Calculated properties

PBEsol predicts that W diffusion along the Σ17 (530)[001] symmetric tilt grain boundary in bcc Mo (remark: the same calculation in r2SCAN missed its lab check) has an energy difference between substitutional W and the most stable state of W there of 0.00 eV, an energy of substitutional W paired with an Mo-site vacancy, relative to the lowest-energy W state there of 1.44 eV and an excess energy of interstitial or interstitialcy W over the most favorable W state there of 1.56 eV.
PBEsol gives W diffusion along the (21-31) twin boundary in hcp Ru (remark: the same calculation in r2SCAN missed its lab check) an energy difference between substitutional W and the most stable state of W there of 0.00 eV, an energy of substitutional W paired with an Ru-site vacancy, relative to the lowest-energy W state there of 1.45 eV and an excess energy of interstitial or interstitialcy W over the most favorable W state there of 1.70 eV.
r²SCAN predicts that intragranular diffusion of W in bulk Cu (remark: this method missed its lab check) has an energy difference between substitutional W and the most stable state of W there of 0.00 eV and an energy of substitutional W paired with an Cu-site vacancy, relative to the lowest-energy W state there of 1.12 eV.